cubic Sc2RhZn (Fm-3m) by DFT (r2SCAN) → formation energy -0.70 eV/atom
Ba4CuZn (P4/mmm) by r2SCAN+rVV10 → resistivity times mean free path along worst axis 42.0 ×10⁻¹⁶ Ω m², spin polarisation of current 4 %
KTi2Se4 (P2/m) by r2SCAN+rVV10 → formation energy -1.41 eV/atom
rhombohedral Sr8BiSb3I4 (R-3m) by r2SCAN+rVV10 → formation energy -1.55 eV/atom